DFT results

RPBE//r2SCAN+rVV10 predicts that the reaction SiH2Cl2(g) → SiH2Cl* + Cl* (dissociative adsorption) at the two atoms of one dimer (bare Si and bare Si) on otherwise hydrogen-terminated silicon (001)-(2×1) with one germanium atom in the nearest equivalent top site not bonded to the reaction site (2.36 nm² cell) (remark: not checked against measurements) has a ΔE_ads before reaction (negative if bound) of 0.13 eV and a reaction energy relative to the separated reactants of -1.61 eV. ωB97M-V//r2SCAN+rVV10 predicts that the etch step (*N)SiF3 + H2O(g) → *NH + SiF3(OH)(g) (H2O breaking the last Si-N back bond; once the site has reacted with 2 HF; the site also has a dative bond) on β-Si₃N₄(0001) surface with 6.0 NH₂ and 6.0 NH groups per nm² (1.50 nm² cell) (remark: not checked against measurements; the reference surface relaxed to a lower form) has an adsorption energy of the reactant in the initial state, negative when bound of -0.53 eV, a ΔE (separated reactants → separated products) of -0.17 eV, an energy of the adsorbed products relative to the separated reactants, before desorption of -0.99 eV and a desorption energy of the gaseous reaction product of 0.82 eV. HSE06-D3(BJ)//r2SCAN+rVV10 predicts that the etch step (*NH)2(*O)SiF + H2O(g) → (*NH)2SiF(OH) + *OH (H2O breaking the Si-O back bond; NH in place of two of the site's O neighbours) on hydroxylated (101) face of α-cristobalite (SiO₂) bearing 4.9 Q³ silanols per nm² (1.63 nm² cell) (remark: not checked against measurements) has an energy of adsorption before reaction (negative = favourable) of -0.67 eV, a reaction energy from separated reactants to product of 0.23 eV and a relative energy of the product at the best site found (separated reactants as zero) of 0.08 eV. HSE06-D3(BJ)//r2SCAN+rVV10 with a CCSD(T) cluster correction gives the etch step (*Si)SiH2(OH) + HCl(g) → *SiH + SiH2Cl(OH)(g) (HCl breaking the last Si-Si back bond) on H-terminated Si(111) (one H per surface Si atom) (1.15 nm² cell) (remark: not checked against measurements) an energy of adsorption before reaction (negative = favourable) of -0.29 eV, a ΔE_rxn with reactants and products at infinite separation of -0.74 eV, a reaction energy ΔE_r (free reactants to adsorbed products, desorption excluded) of -1.01 eV and an energy required to desorb the volatile reaction product of 0.27 eV. HSE06-D3(BJ)//r2SCAN+rVV10 gives the reaction Si4H10(g) → Si2H5* + Si2H5* (dissociative adsorption) at two bonded surface atoms (bare Ge and bare Ge) on otherwise H-covered Ge(110) (1.36 nm² cell) (remark: not checked against measurements) a ΔE_ads before reaction (negative if bound) of -0.91 eV and a reaction energy relative to the separated reactants of -2.42 eV. HSE06-D3(BJ)//r2SCAN+rVV10 gives the reaction SiH4(g) → SiH3* + H* (dissociative adsorption) at the two atoms of one dimer (bare Si and bare Si) on clean Si(001)-(2×1) surface with a nearby As atom in the nearest equivalent top site without a bond to the reaction site (2.36 nm² cell) (remark: not checked against measurements) a ΔE_ads before reaction (negative if bound) of -0.57 eV and a reaction energy relative to the separated reactants of -2.39 eV. rev-vdW-DF2//r2SCAN+rVV10 predicts that the reaction GaCl(g) + NH2* → NH(GaHCl)* (insertion in a surface bond) at a surface Ga atom on GaN(0001) with H background coverage around the reaction site (H on three top atoms in four, a neighbouring Ga bears H, 1.05 nm² cell) (remark: not checked against measurements; the surface rearranged as it relaxed) has a ΔE_ads before reaction (negative if bound) of -1.68 eV and a reaction energy relative to the separated reactants of -0.45 eV. RPBE//r2SCAN+rVV10 predicts that the reaction Si2H6(g) → SiH3* + SiH3* (dissociative adsorption; SiH3 goes to the In atom and SiH3 to the P atom) at two top atoms that surface each other across a trough (bare In and bare P) on clean (110)-oriented InP surface (1.47 nm² cell) (remark: not checked against measurements) has a pre-reaction adsorption energy (negative = energetically favorable) of 0.20 eV and a reaction energy relative to the separated reactants of 0.18 eV.